At the DFT-r2SCAN level, a neutral I interstitial (I_i) in trigonal ScPbIO6 (P312, no. 149) (simulation box of 27 atoms) shows a largest shift of a host atom of 1.582 Å.
According to rVV10, a neutral V interstitial in VNi2Te3 (P21/m) (24-atom cell) has a largest shift of a host atom of 0.123 Å.
At the DFT-r2SCAN level, a neutral O vacancy (site 8 of 8) in BiTeO4 (Cc) (24-atom cell) shows a largest shift of a host atom of 0.615 Å.
According to DFT-r2SCAN, a neutral W interstitial in SrW4O12 (Im-3m) (34-atom cell) (remark: doubtful: the cell's symmetry or starting geometry may have kept it from a lower structure) has a largest shift of a host atom of 0.431 Å.
According to DFT-r2SCAN, neutral interstitial B (B_i) in tetragonal intermetallic YRhAu2 (P4/mmm, no. 123) (simulation box of 32 atoms) has a largest shift of a host atom of 0.164 Å.
At the DFT-r2SCAN level, a neutral Ca interstitial (Ca_i) in rhombohedral intermetallic Sr2Ca2Zn3 (R-3m, no. 166) (simulation box of 28 atoms) shows a largest shift of a host atom of 0.254 Å.
At the DFT-r2SCAN level, a neutral Sr interstitial (Sr_i) in cubic ordered Ba0.75Sr0.25Au (Im-3m, no. 229) (simulation box of 32 atoms) shows a largest shift of a host atom of 1.445 Å.
According to DFT-r2SCAN, neutral interstitial O (O_i) in hexagonal intermetallic SrIn5 (P6/mmm, no. 191) (simulation box of 36 atoms) has a largest shift of a host atom of 0.353 Å.